DFT results

Crystal	Symmetry	System	Functional	Remark	Result
BaIr$_2$P$_2$	I4/mmm	relaxed using the r2SCAN functional	r2SCAN + Boltzmann transport with a constant mean free path	this method missed its lab check; a component's sign depends on the scattering that is assumed	ordinary Hall effect (OHE) coefficient in a weak a-axis magnetic field at 295 K (negative for electrons) -0.896 ×10⁻¹⁰ m³/C; initial slope dρ_H/dB of the ordinary Hall resistivity at 295 K for B ∥ c (negative if electron-like) 0.468 ×10⁻¹⁰ m³/C; orientationally averaged weak-field ordinary Hall coefficient at 295 K -0.441 ×10⁻¹⁰ m³/C
NiSb3	Im-3	r2SCAN structure	r2SCAN + Boltzmann transport with a constant mean free path	this method missed its lab check	ordinary Hall effect (OHE) coefficient at 295 K (weak field, negative for electrons) -7.47 ×10⁻¹⁰ m³/C
antiperovskite Ca₃AuN	-	DFT-r2SCAN optimised crystal structure	HSE06 + Boltzmann transport with a constant relaxation time	the same calculation in r2SCAN missed its lab check on Hall coefficients for a constant mean free path; the mean Hall coefficient's sign depends on the scattering that is assumed	ordinary Hall effect (OHE) coefficient at 295 K (weak field, negative for electrons) 0.698 ×10⁻¹⁰ m³/C
BaAl$_2$Si$_2$	Pnma	r²SCAN meta-GGA geometry, axes labelled c, a, b from longest to shortest	LAK + Boltzmann transport with a constant mean free path	the same calculation in r2SCAN missed its lab check; its Fermi surface is small, so slight doping could change this greatly; the mean Hall coefficient's sign depends on the scattering that is assumed; so anisotropic that a polycrystal's value can lie far from the mean	ordinary Hall effect (OHE) coefficient in a weak a-axis magnetic field at 295 K (negative for electrons) 303 ×10⁻¹⁰ m³/C; ordinary Hall coefficient for B ∥ b and ω$_{cτ}$ ≪ 1 at 295 K (R$_H$ < 0 for electrons) 23.5 ×10⁻¹⁰ m³/C; initial slope dρ_H/dB of the ordinary Hall resistivity at 295 K for B ∥ c (negative if electron-like) -198 ×10⁻¹⁰ m³/C; orientationally averaged weak-field ordinary Hall coefficient at 295 K 42.8 ×10⁻¹⁰ m³/C
BaMgSi	P4/nmm	relaxed using the r2SCAN functional	r2SCAN + spin-orbit coupling + Boltzmann transport with a constant relaxation time	the same calculation in r2SCAN missed its lab check on Hall coefficients for a constant mean free path; its Fermi surface is small, so slight doping could change this greatly; the mean Hall coefficient's sign depends on the scattering that is assumed; so anisotropic that a polycrystal's value can lie far from the mean	ordinary Hall effect (OHE) coefficient in a weak a-axis magnetic field at 295 K (negative for electrons) -37.4 ×10⁻¹⁰ m³/C; initial slope dρ_H/dB of the ordinary Hall resistivity at 295 K for B ∥ c (negative if electron-like) -32.6 ×10⁻¹⁰ m³/C; orientationally averaged weak-field ordinary Hall coefficient at 295 K -35.8 ×10⁻¹⁰ m³/C
YGa$_2$	P6/mmm	relaxed using the r2SCAN functional	LAK + Boltzmann transport with a constant relaxation time	the same calculation in r2SCAN missed its lab check on Hall coefficients for a constant mean free path; the lattice has imaginary phonons at 295 K in one or more functionals	ordinary Hall effect (OHE) coefficient in a weak a-axis magnetic field at 295 K (negative for electrons) 1.70 ×10⁻¹⁰ m³/C; initial slope dρ_H/dB of the ordinary Hall resistivity at 295 K for B ∥ c (negative if electron-like) 3.54 ×10⁻¹⁰ m³/C; orientationally averaged weak-field ordinary Hall coefficient at 295 K 2.31 ×10⁻¹⁰ m³/C
Pt$_9$Cu$_3$B$_5$	P$\bar{6}$2m	relaxed using the r2SCAN functional	PBEsol + Boltzmann transport with a constant relaxation time	the same calculation in r2SCAN missed its lab check on Hall coefficients for a constant mean free path; the mean Hall coefficient's sign depends on the scattering that is assumed; so anisotropic that a polycrystal's value can lie far from the mean	ordinary Hall effect (OHE) coefficient in a weak a-axis magnetic field at 295 K (negative for electrons) -0.621 ×10⁻¹⁰ m³/C; initial slope dρ_H/dB of the ordinary Hall resistivity at 295 K for B ∥ c (negative if electron-like) 5.97 ×10⁻¹⁰ m³/C; orientationally averaged weak-field ordinary Hall coefficient at 295 K 1.58 ×10⁻¹⁰ m³/C
Bi2PdO4	I4cm	r2SCAN structure	r2SCAN + spin-orbit coupling + Boltzmann transport with a constant mean free path	the same calculation in r2SCAN missed its lab check; it has a gap, or nearly one, in some functional, so may be no metal	ordinary Hall effect (OHE) coefficient in a weak a-axis magnetic field at 295 K (negative for electrons) 14.5 ×10⁻¹⁰ m³/C; initial slope dρ_H/dB of the ordinary Hall resistivity at 295 K for B ∥ c (negative if electron-like) -59.8 ×10⁻¹⁰ m³/C; orientationally averaged weak-field ordinary Hall coefficient at 295 K -10.3 ×10⁻¹⁰ m³/C
LaNi$_9$Si$_2$	I4$_1$/amd	relaxed using the r2SCAN functional	r2SCAN + spin-orbit coupling + Boltzmann transport with a constant relaxation time	the same calculation in r2SCAN missed its lab check on Hall coefficients for a constant mean free path; so anisotropic that a polycrystal's value can lie far from the mean	ordinary Hall effect (OHE) coefficient in a weak a-axis magnetic field at 295 K (negative for electrons) 1.04 ×10⁻¹⁰ m³/C; initial slope dρ_H/dB of the ordinary Hall resistivity at 295 K for B ∥ c (negative if electron-like) -3.40 ×10⁻¹⁰ m³/C; orientationally averaged weak-field ordinary Hall coefficient at 295 K -0.438 ×10⁻¹⁰ m³/C
La$_3$Pt$_4$Zn$_4$	Immm	crystal structure from r²SCAN, cell edges a, b, c in order of increasing length	r2SCAN + spin-orbit coupling + Boltzmann transport with a constant mean free path	the same calculation in r2SCAN missed its lab check; the mean Hall coefficient's sign depends on the scattering that is assumed; so anisotropic that a polycrystal's value can lie far from the mean	ordinary Hall effect (OHE) coefficient in a weak a-axis magnetic field at 295 K (negative for electrons) 2.63 ×10⁻¹⁰ m³/C; ordinary Hall coefficient for B ∥ b and ω$_{cτ}$ ≪ 1 at 295 K (R$_H$ < 0 for electrons) -0.445 ×10⁻¹⁰ m³/C; initial slope dρ_H/dB of the ordinary Hall resistivity at 295 K for B ∥ c (negative if electron-like) -3.25 ×10⁻¹⁰ m³/C; orientationally averaged weak-field ordinary Hall coefficient at 295 K -0.353 ×10⁻¹⁰ m³/C
Lu3Cu4Si4	Immm	r2SCAN structure, axes a < b < c	PBEsol + Boltzmann transport with a constant mean free path	the same calculation in r2SCAN missed its lab check; a component's sign depends on the scattering that is assumed; so anisotropic that a polycrystal's value can lie far from the mean	ordinary Hall effect (OHE) coefficient in a weak a-axis magnetic field at 295 K (negative for electrons) 9.10 ×10⁻¹⁰ m³/C; ordinary Hall coefficient for B ∥ b and ω$_{cτ}$ ≪ 1 at 295 K (R$_H$ < 0 for electrons) 3.15 ×10⁻¹⁰ m³/C; initial slope dρ_H/dB of the ordinary Hall resistivity at 295 K for B ∥ c (negative if electron-like) 12.5 ×10⁻¹⁰ m³/C; orientationally averaged weak-field ordinary Hall coefficient at 295 K 8.24 ×10⁻¹⁰ m³/C
Chevrel-phase Mo$_3$S$_4$	-	relaxed using the r2SCAN functional	HSE06 + Boltzmann transport with a constant relaxation time	the same calculation in r2SCAN missed its lab check on Hall coefficients for a constant mean free path; the mean Hall coefficient's sign depends on the scattering that is assumed	ordinary Hall effect (OHE) coefficient in a weak a-axis magnetic field at 295 K (negative for electrons) 7.63 ×10⁻¹⁰ m³/C; initial slope dρ_H/dB of the ordinary Hall resistivity at 295 K for B ∥ c (negative if electron-like) 23.8 ×10⁻¹⁰ m³/C; orientationally averaged weak-field ordinary Hall coefficient at 295 K 13.0 ×10⁻¹⁰ m³/C
orthorhombic cupric selenide	-	crystal structure from r²SCAN, cell edges a, b, c in order of increasing length	r2SCAN + spin-orbit coupling + Boltzmann transport with a constant relaxation time	the same calculation in r2SCAN missed its lab check on Hall coefficients for a constant mean free path; a component's sign depends on the scattering that is assumed; so anisotropic that a polycrystal's value can lie far from the mean	ordinary Hall effect (OHE) coefficient in a weak a-axis magnetic field at 295 K (negative for electrons) -0.823 ×10⁻¹⁰ m³/C; ordinary Hall coefficient for B ∥ b and ω$_{cτ}$ ≪ 1 at 295 K (R$_H$ < 0 for electrons) 6.65 ×10⁻¹⁰ m³/C; initial slope dρ_H/dB of the ordinary Hall resistivity at 295 K for B ∥ c (negative if electron-like) 7.87 ×10⁻¹⁰ m³/C; orientationally averaged weak-field ordinary Hall coefficient at 295 K 4.57 ×10⁻¹⁰ m³/C
γ-CuTi-type ZrAg	-	relaxed using the r2SCAN functional	LAK + Boltzmann transport with a constant relaxation time	the same calculation in r2SCAN missed its lab check on Hall coefficients for a constant mean free path; a component's sign depends on the scattering that is assumed	ordinary Hall effect (OHE) coefficient in a weak a-axis magnetic field at 295 K (negative for electrons) 0.751 ×10⁻¹⁰ m³/C; initial slope dρ_H/dB of the ordinary Hall resistivity at 295 K for B ∥ c (negative if electron-like) 1.16 ×10⁻¹⁰ m³/C; orientationally averaged weak-field ordinary Hall coefficient at 295 K 0.889 ×10⁻¹⁰ m³/C
CaCu5-type SrCu$_5$	-	relaxed using the r2SCAN functional	r2SCAN + spin-orbit coupling + Boltzmann transport with a constant mean free path	the same calculation in r2SCAN missed its lab check; a component's sign depends on the scattering that is assumed	ordinary Hall effect (OHE) coefficient in a weak a-axis magnetic field at 295 K (negative for electrons) -0.418 ×10⁻¹⁰ m³/C; initial slope dρ_H/dB of the ordinary Hall resistivity at 295 K for B ∥ c (negative if electron-like) -2.79 ×10⁻¹⁰ m³/C; orientationally averaged weak-field ordinary Hall coefficient at 295 K -1.21 ×10⁻¹⁰ m³/C
YAu2	I4/mmm	r2SCAN structure	r2SCAN + Boltzmann transport with a constant relaxation time	this method missed its lab check on Hall coefficients for a constant mean free path; the mean Hall coefficient's sign depends on the scattering that is assumed	ordinary Hall effect (OHE) coefficient in a weak a-axis magnetic field at 295 K (negative for electrons) -3.21 ×10⁻¹⁰ m³/C; initial slope dρ_H/dB of the ordinary Hall resistivity at 295 K for B ∥ c (negative if electron-like) 1.30 ×10⁻¹⁰ m³/C; orientationally averaged weak-field ordinary Hall coefficient at 295 K -1.71 ×10⁻¹⁰ m³/C
Chevrel phase LiMo$_6$Se$_8$	R$\bar{3}$	relaxed using the r2SCAN functional	r2SCAN + spin-orbit coupling + Boltzmann transport with a constant mean free path	the same calculation in r2SCAN missed its lab check; the mean Hall coefficient's sign depends on the scattering that is assumed	ordinary Hall effect (OHE) coefficient in a weak a-axis magnetic field at 295 K (negative for electrons) 3.46 ×10⁻¹⁰ m³/C; initial slope dρ_H/dB of the ordinary Hall resistivity at 295 K for B ∥ c (negative if electron-like) -2.38 ×10⁻¹⁰ m³/C; orientationally averaged weak-field ordinary Hall coefficient at 295 K 1.52 ×10⁻¹⁰ m³/C
dhcp La	P63/mmc	r2SCAN structure	r2SCAN + spin-orbit coupling + Boltzmann transport with a constant relaxation time	the same calculation in r2SCAN missed its lab check on Hall coefficients for a constant mean free path; the structure isn't fully relaxed; the lattice has imaginary phonons at 295 K in one or more functionals	ordinary Hall effect (OHE) coefficient in a weak a-axis magnetic field at 295 K (negative for electrons) -0.368 ×10⁻¹⁰ m³/C; initial slope dρ_H/dB of the ordinary Hall resistivity at 295 K for B ∥ c (negative if electron-like) -2.06 ×10⁻¹⁰ m³/C; orientationally averaged weak-field ordinary Hall coefficient at 295 K -0.933 ×10⁻¹⁰ m³/C
Pd5As	C2/m	r2SCAN structure, axes a < b < c	LAK + Boltzmann transport with a constant mean free path	the same calculation in r2SCAN missed its lab check	orientationally averaged weak-field ordinary Hall coefficient at 295 K -0.647 ×10⁻¹⁰ m³/C
LaNiGa	P2$_1$/c	crystal structure from r²SCAN, cell edges a, b, c in order of increasing length	r2SCAN + spin-orbit coupling + Boltzmann transport with a constant relaxation time	the same calculation in r2SCAN missed its lab check on Hall coefficients for a constant mean free path	orientationally averaged weak-field ordinary Hall coefficient at 295 K 0.312 ×10⁻¹⁰ m³/C
Ca$_2$Cu	Pnma	r²SCAN meta-GGA geometry, axes labelled c, a, b from longest to shortest	HSE06 + Boltzmann transport with a constant mean free path	the same calculation in r2SCAN missed its lab check; without dispersion, so weakly bound layers or chains may lie too far apart	ordinary Hall effect (OHE) coefficient in a weak a-axis magnetic field at 295 K (negative for electrons) -0.817 ×10⁻¹⁰ m³/C; ordinary Hall coefficient for B ∥ b and ω$_{cτ}$ ≪ 1 at 295 K (R$_H$ < 0 for electrons) 3.73 ×10⁻¹⁰ m³/C; initial slope dρ_H/dB of the ordinary Hall resistivity at 295 K for B ∥ c (negative if electron-like) 0.420 ×10⁻¹⁰ m³/C; orientationally averaged weak-field ordinary Hall coefficient at 295 K 1.11 ×10⁻¹⁰ m³/C
Re2P	Pnma	r2SCAN structure, axes b < a < c	LAK + Boltzmann transport with a constant mean free path	the same calculation in r2SCAN missed its lab check	ordinary Hall effect (OHE) coefficient in a weak a-axis magnetic field at 295 K (negative for electrons) -1.52 ×10⁻¹⁰ m³/C; ordinary Hall coefficient for B ∥ b and ω$_{cτ}$ ≪ 1 at 295 K (R$_H$ < 0 for electrons) -1.77 ×10⁻¹⁰ m³/C; initial slope dρ_H/dB of the ordinary Hall resistivity at 295 K for B ∥ c (negative if electron-like) 0.578 ×10⁻¹⁰ m³/C; orientationally averaged weak-field ordinary Hall coefficient at 295 K -0.903 ×10⁻¹⁰ m³/C
Lu$_5$Ni$_2$In$_4$	Pbam	structure optimized with r2SCAN, axes chosen so that b > a > c	r2SCAN + Boltzmann transport with a constant relaxation time	this method missed its lab check on Hall coefficients for a constant mean free path; so anisotropic that a polycrystal's value can lie far from the mean	ordinary Hall effect (OHE) coefficient in a weak a-axis magnetic field at 295 K (negative for electrons) -1.77 ×10⁻¹⁰ m³/C; ordinary Hall coefficient for B ∥ b and ω$_{cτ}$ ≪ 1 at 295 K (R$_H$ < 0 for electrons) 2.24 ×10⁻¹⁰ m³/C; initial slope dρ_H/dB of the ordinary Hall resistivity at 295 K for B ∥ c (negative if electron-like) -0.778 ×10⁻¹⁰ m³/C; orientationally averaged weak-field ordinary Hall coefficient at 295 K -0.104 ×10⁻¹⁰ m³/C
HfCuGe$_2$	P4/nmm	relaxed using the r2SCAN functional	HSE06 + Boltzmann transport with a constant relaxation time	the same calculation in r2SCAN missed its lab check on Hall coefficients for a constant mean free path	ordinary Hall effect (OHE) coefficient in a weak a-axis magnetic field at 295 K (negative for electrons) 3.63 ×10⁻¹⁰ m³/C; initial slope dρ_H/dB of the ordinary Hall resistivity at 295 K for B ∥ c (negative if electron-like) 0.458 ×10⁻¹⁰ m³/C; orientationally averaged weak-field ordinary Hall coefficient at 295 K 2.58 ×10⁻¹⁰ m³/C
HfNi$_4$P$_2$	P4$_2$/mnm	relaxed using the r2SCAN functional	HSE06 + Boltzmann transport with a constant relaxation time	the same calculation in r2SCAN missed its lab check on Hall coefficients for a constant mean free path	ordinary Hall effect (OHE) coefficient in a weak a-axis magnetic field at 295 K (negative for electrons) 1.38 ×10⁻¹⁰ m³/C; initial slope dρ_H/dB of the ordinary Hall resistivity at 295 K for B ∥ c (negative if electron-like) 2.74 ×10⁻¹⁰ m³/C; orientationally averaged weak-field ordinary Hall coefficient at 295 K 1.83 ×10⁻¹⁰ m³/C
SrIn	Fdd2	r2SCAN structure, axes c < a < b	r2SCAN + spin-orbit coupling + Boltzmann transport with a constant relaxation time	the same calculation in r2SCAN missed its lab check on Hall coefficients for a constant mean free path; its Fermi surface is small, so slight doping could change this greatly; so anisotropic that a polycrystal's value can lie far from the mean	ordinary Hall effect (OHE) coefficient in a weak a-axis magnetic field at 295 K (negative for electrons) -15.7 ×10⁻¹⁰ m³/C; ordinary Hall coefficient for B ∥ b and ω$_{cτ}$ ≪ 1 at 295 K (R$_H$ < 0 for electrons) 39.6 ×10⁻¹⁰ m³/C; initial slope dρ_H/dB of the ordinary Hall resistivity at 295 K for B ∥ c (negative if electron-like) -69.0 ×10⁻¹⁰ m³/C; orientationally averaged weak-field ordinary Hall coefficient at 295 K -15.0 ×10⁻¹⁰ m³/C
HfRhGe	P-62m	r2SCAN structure	r2SCAN + Boltzmann transport with a constant mean free path	this method missed its lab check	ordinary Hall effect (OHE) coefficient in a weak a-axis magnetic field at 295 K (negative for electrons) 2.09 ×10⁻¹⁰ m³/C; initial slope dρ_H/dB of the ordinary Hall resistivity at 295 K for B ∥ c (negative if electron-like) 7.13 ×10⁻¹⁰ m³/C; orientationally averaged weak-field ordinary Hall coefficient at 295 K 3.77 ×10⁻¹⁰ m³/C
Heusler Ni$_2$VAl	-	relaxed using the r2SCAN functional	HSE06 + Boltzmann transport with a constant relaxation time	the same calculation in r2SCAN missed its lab check on Hall coefficients for a constant mean free path; the lattice has imaginary phonons at 295 K in one or more functionals	ordinary Hall effect (OHE) coefficient at 295 K (weak field, negative for electrons) 1.46 ×10⁻¹⁰ m³/C
SrIrGe3	I4mm	r2SCAN structure	LAK + Boltzmann transport with a constant mean free path	the same calculation in r2SCAN missed its lab check; the mean Hall coefficient's sign depends on the scattering that is assumed	ordinary Hall effect (OHE) coefficient in a weak a-axis magnetic field at 295 K (negative for electrons) -1.29 ×10⁻¹⁰ m³/C; initial slope dρ_H/dB of the ordinary Hall resistivity at 295 K for B ∥ c (negative if electron-like) 1.86 ×10⁻¹⁰ m³/C; orientationally averaged weak-field ordinary Hall coefficient at 295 K -0.236 ×10⁻¹⁰ m³/C
caesium-I	-	-	RPBE + Boltzmann transport with electron-phonon scattering	the same calculation in r2SCAN missed its lab check on Hall coefficients for a constant mean free path	ordinary Hall effect (OHE) coefficient at 295 K (weak field, negative for electrons) -7.80 ×10⁻¹⁰ m³/C; phonon-limited μ$_H$(295 K) 26 cm2/V·s
IrBi₂	P2₁/c, monoclinic	DFT-r2SCAN optimised structure, b_0 < a_0 < c_0	r2SCAN + Boltzmann transport with a constant mean free path	this method missed its lab check; without dispersion, so weakly bound layers or chains may lie too far apart; the bands' parts of the mean Hall coefficient nearly cancel, so unequal scattering could change even its sign; so anisotropic that a polycrystal's value can lie far from the mean	orientationally averaged weak-field ordinary Hall coefficient at 295 K 19.6 ×10⁻¹⁰ m³/C
SrPd2As2	I4/mmm	r2SCAN structure	PBEsol + Boltzmann transport with a constant mean free path	the same calculation in r2SCAN missed its lab check; a component's sign depends on the scattering that is assumed	ordinary Hall effect (OHE) coefficient in a weak a-axis magnetic field at 295 K (negative for electrons) -0.007 ×10⁻¹⁰ m³/C; initial slope dρ_H/dB of the ordinary Hall resistivity at 295 K for B ∥ c (negative if electron-like) -1.00 ×10⁻¹⁰ m³/C; orientationally averaged weak-field ordinary Hall coefficient at 295 K -0.339 ×10⁻¹⁰ m³/C